Calculated properties

Task: estimate the DFT (r2SCAN) result for TaVGeC [P63mc].
Answer: plasma energy ħω_p 4.16 eV, Fermi-surface rms average of vF 4.72 ×10⁵ m/s, ρ0 × λ 15.0 ×10⁻¹⁶ Ω m², ωp,min 4.11 eV, largest principal plasma frequency 4.26 eV and figure of merit ρλ along the optimal transport axis 14.9 ×10⁻¹⁶ Ω m²

Q: What does DFT (r2SCAN) give for MgTi5Pd6 [Immm]?
A: The plasma energy ħω_p is 2.74 eV, the Fermi-surface rms average of vF is 2.46 ×10⁵ m/s, the ρ0 × λ is 18.7 ×10⁻¹⁶ Ω m², the ωp,min is 2.27 eV, the largest principal plasma frequency is 2.97 eV and the figure of merit ρλ along the optimal transport axis is 15.5 ×10⁻¹⁶ Ω m².

Task: estimate the DFT (r2SCAN) result for CuPdSe4 [P2/c].
Answer: plasma energy ħω_p 2.71 eV, Fermi-surface rms average of vF 2.90 ×10⁵ m/s, ρ0 × λ 21.3 ×10⁻¹⁶ Ω m², ωp,min 2.55 eV, largest principal plasma frequency 2.99 eV and figure of merit ρλ along the optimal transport axis 18.6 ×10⁻¹⁶ Ω m²

Task: estimate the DFT (r2SCAN) result for YNi2CuGa4 [R-3m].
Answer: plasma energy ħω_p 5.24 eV, Fermi-surface rms average of vF 6.08 ×10⁵ m/s, ρ0 × λ 11.5 ×10⁻¹⁶ Ω m², ωp,min 3.56 eV, largest principal plasma frequency 5.90 eV and figure of merit ρλ along the optimal transport axis 9.45 ×10⁻¹⁶ Ω m²